Computed values

DFT-HSE06 predicts that the Ge–Mg complex (Ge_Al–Mg_Al) in alpha-Al2O3 in R-3c (charge -1, spin 1/2, about C3 symmetry, nucleus: Al with 6 O at 1.84 to 1.99 Å, 3.5 Å from the atom with the most spin, mean of 3 alike) (remark: this charge is never the stable one; the isotropic part lacks core polarization) has a principal ²⁷Al hyperfine coupling of smallest magnitude of 5.65 MHz, an aluminum-27 A-tensor principal value ranked second by magnitude of 6.08 MHz and a largest-magnitude principal value of the ²⁷Al hyperfine tensor of 7.62 MHz.

DFT-HSE06 gives substitutional Ta on the Al site (Ta_Al) in wurtzite AlN in P63mc (charge -1, spin 3/2, about Cs symmetry, nucleus: Al with 4 N at 1.82 to 1.90 Å, 3.21 Å from the atom with the most spin, mean of 2 alike) (remark: sensitive to the k-mesh; the isotropic part lacks core polarization) a principal ²⁷Al hyperfine coupling of smallest magnitude of 19.0 MHz, an aluminum-27 A-tensor principal value ranked second by magnitude of 19.4 MHz and a largest-magnitude principal value of the ²⁷Al hyperfine tensor of 22.2 MHz.